DFT (PBEsol) predicts that Rb2TeCl4I2 (I4/m) has a static dielectric constant of 8.0.